DFT results

Si6 Ta1 V1 W1(100) surface (Fmm2), 9.1 Å slab / DFT (r2SCAN) / mean distance to the nearest neighbour 2.539 Å / distance between the film's outermost nuclei 6.993 Å / shortest distance between two atoms 2.477 Å
C1 Ta2(101̄0) surface (P3̄1m), 10.9 Å slab / DFT (r2SCAN) / mean distance to the nearest neighbour 2.123 Å / distance between the film's outermost nuclei 9.325 Å / shortest distance between two atoms 2.018 Å
Mg1 Mo2 Si2(100) surface (P4/mbm), 9.9 Å slab / DFT (r2SCAN) / mean distance to the nearest neighbour 2.490 Å / distance between the film's outermost nuclei 8.493 Å / shortest distance between two atoms 2.414 Å
Cu3 Ge1(111) surface (Pm3̄m), 14.8 Å slab / DFT (r2SCAN) / mean distance to the nearest neighbour 2.574 Å / distance between the film's outermost nuclei 13.00 Å / shortest distance between two atoms 2.549 Å